Crystal; Symmetry; Functional; Result
ThNiAl4Si2; P4/mmm; r2SCAN; "absorption of a small sphere in water (400 to 700 nm) 11 μm²/μm³; absorption of a small sphere in water (700 to 1350 nm) 4.6 μm²/μm³"
monoclinic K5H3F2; C2/m, no. 12; r2SCAN; computed least direct gap 4.53 eV
monoclinic La4RuSe3; P2/c, no. 13; r2SCAN+rVV10; formation energy -1.74 eV/atom
orthorhombic RbAgNpS3; Cmcm, no. 63; r2SCAN+rVV10; magnetic moment 0.50 μB/atom